[r2SCAN] CsV4S8 [C2] (remark: with most of the surface rearranged): elongation of the equilibrium shape = 1.11
[r2SCAN+rVV10] AgGaI4 [I-4]: elongation of the equilibrium shape = 1.114, flatness of the equilibrium shape = 1, mean surface energy of the equilibrium shape = 0.19 J/m², formation energy of a 5 nm particle = -0.420 eV per atom, sphericity of the equilibrium shape = 0.94